Computed values

According to transition-state theory on HSE06-D3(BJ)//r²SCAN+rVV10 with a ωB97M-V cluster correction, the reaction AsH3(g) + Cl* → AsH2* + HCl(g) (exchange with a surface group; the two bonds swap partners) at a surface Si atom on 2×1-reconstructed silicon (001) surface passivated with chlorine (2.36 nm² cell) (remark: not checked against measurements) has a log10 of the rate of crossing the barrier in s⁻¹ (from the gas at 1 Torr, per free site, 400 °C) of -6.0, a log10 of the rate of crossing the barrier in s⁻¹ (from the gas at 1 Torr, per free site, 600 °C) of -3.9, a log10 of the rate of crossing the barrier in s⁻¹ (from the gas at 1 Torr, per free site, 800 °C) of -2.6 and a log10 of the rate of crossing the barrier in s⁻¹ (from the gas at 1 Torr, per free site, 1000 °C) of -1.6.